DFT results

Task: estimate the HSE06 result for W substituting for In, with H added, near the a-HfO2/a-In3GaZn2O8 interface (3.0 angstroms inside the In3GaZn2O8 (amorphous) from interface 1) (remark: one site in one model; this method missed its lab check).
Answer: isotropic hyperfine coupling constant A_iso of the 183W nucleus with the most spin density, charge state +1 -107.2 MHz